Computed values

## rhombohedral antimony(III) telluride, point defect Be_Sb
r²SCAN+rVV10 results
Bader charge of the Be atom in charge state -1: 1.54 e